Computed values

## HfTlCsF$_{6}$ in No. 149
vdW-DF3-opt2 results
effective mass of electrons: 1.30 mₑ

## Be$_{4}$CdS$_{2}$Se$_{3}$ in No. 44
AM05 results
effective mass of electrons: 0.43 mₑ

## MgCs$_{2}$I$_{4}$ in No. 139
DFT-HSE06 results
effective mass of electrons: 0.43 mₑ

## Al$_{2}$Sc$_{3}$N$_{5}$ in No. 71
DFT (LDA) results
remark: doubtful
effective mass of electrons: 0.34 mₑ

## Li6BiSb in P4/mmm, 1 + 1 superlattice
DFT-PBEsol results
effective mass of electrons: 0.34 mₑ

## GaB$_{4}$As$_{3}$PSb in No. 1
DFT-r2SCAN results
remark: doubtful
effective mass of electrons: 0.30 mₑ

## ZnCaBaSb$_{2}$ in No. 36
DFT-r2SCAN results
effective mass of electrons: 0.28 mₑ

## HgMg$_{3}$O$_{4}$ in No. 12
DFT-PBEsol results
effective mass of electrons: 0.25 mₑ